Calculated properties

With PBE+D3(BJ), we obtain for hexagonal Ga2NP (space group P-6m2, No. 187) a density of states within about 0.2 eV of the Fermi energy of 0.068 states/eV per atom.